{"formula": "thortveitite-type indium germanate", "xc": "r2SCAN", "modulus of the germanium nuclear quadrupole coupling e²Qq/h [MHz]": 25.7, "position of the highest-frequency peak in the germanium NQR spectrum [MHz]": 4.26}
{"formula": "LaMg14Ni", "sg": "Amm2", "xc": "r2SCAN", "modulus of the nickel nuclear quadrupole coupling e²Qq/h [MHz]": 11.5, "position of the highest-frequency peak in the nickel NQR spectrum [MHz]": 6.05}
{"formula": "Ti2NiPtAl2", "sg": "P-6m2", "xc": "r2SCAN", "modulus of the nickel nuclear quadrupole coupling e²Qq/h [MHz]": 6.71, "position of the highest-frequency peak in the nickel NQR spectrum [MHz]": 3.35}
{"formula": "Y2PdGa", "sg": "#11", "xc": "r2SCAN", "modulus of the gallium nuclear quadrupole coupling e²Qq/h [MHz]": 21.9, "position of the highest-frequency peak in the gallium NQR spectrum [MHz]": 11.6}
{"formula": "C2H18F6N8O2Si", "sg": "#2", "xc": "r²SCAN+rVV10", "modulus of the oxygen nuclear quadrupole coupling e²Qq/h [MHz]": 8.62, "position of the highest-frequency peak in the oxygen NQR spectrum [MHz]": 2.35}
{"formula": "SrCaCo", "sg": "#12", "xc": "r²SCAN+rVV10", "modulus of the calcium nuclear quadrupole coupling e²Qq/h [MHz]": 1.95, "position of the highest-frequency peak in the calcium NQR spectrum [MHz]": 0.375, "principal EFG component Vzz at the Co site [×10²¹ V/m²]": -2.82, "Co-site field-gradient asymmetry parameter": 0.66, "modulus of the cobalt nuclear quadrupole coupling e²Qq/h [MHz]": 28.7, "position of the highest-frequency peak in the cobalt NQR spectrum [MHz]": 5.86}
{"formula": "Ca2Ni4InSi3", "sg": "#115", "xc": "r2SCAN", "modulus of the indium nuclear quadrupole coupling e²Qq/h [MHz]": 121, "position of the highest-frequency peak in the indium NQR spectrum [MHz]": 20.1}
{"formula": "Ca4Sb2Te", "sg": "#122", "xc": "r²SCAN+rVV10", "modulus of the antimony nuclear quadrupole coupling e²Qq/h [MHz]": 67.8, "position of the highest-frequency peak in the antimony NQR spectrum [MHz]": 18.8, "principal EFG component Vzz at the Te site [×10²¹ V/m²]": 5.42, "Te-site field-gradient asymmetry parameter": 0.00}